zinc tin nitride (space group Pm) by LDA (remark: doubtful: it includes the strain energy of another functional's geometry) → total energy with respect to the Pna21-ordered phase 98.50 meV/atom